{"formula": "α-cristobalite SiO₂(101) surface with 4.9 single silanol groups per nm²", "case": "band of the antisymmetric Si-O stretch of O bonded to two Si (one mode per cell) at the reacting site before the step O-SiMe3* + ZnEt2 → O-ZnEt* + SiMe3Et (earlier: SiMe3(NMe2) binds at O-H and loses NMe2 as HNMe2), simulation cell of 1.6 nm²", "xc": "rev-vdW-DF2", "remark": "such values missed their lab check in r2SCAN+rVV10", "harm. freq. [1/cm]": 1042}